| Crystal | Case | Method | Remark | Bader partial charge on the reacting W atom in the transition-state structure [e] | Bader partial charge on the reacting O atom in the transition-state structure [e] | Bader partial charge on the reacting Hf atom in the transition-state structure [e] | Bader partial charge on the reacting N atom in the transition-state structure [e] |
|---|---|---|---|---|---|---|---|
| bare (110) face of tungsten | reaction [C3H5O]* + Hf(NMe2)4 → NMe2* + [C3H5O]Hf(NMe2)3* (Hf(NMe2)4 = tetrakis(dimethylamido)hafnium) at a full inhibitor layer of acetone (bound by acetone → C3H5O* + ½ H2; 4.7 per nm²), less one molecule per cell,, cell footprint 1.48 nm² | r²SCAN+rVV10 | an unconfirmed saddle | 0.07 | -1.17 | 2.43 | -1.21 |